DFT results

At the r²SCAN level, Ni4CoSc5 in No. 123 (remark: doubtful: it includes the strain energy of another functional's geometry) shows a ΔE_f of -0.44 eV/atom.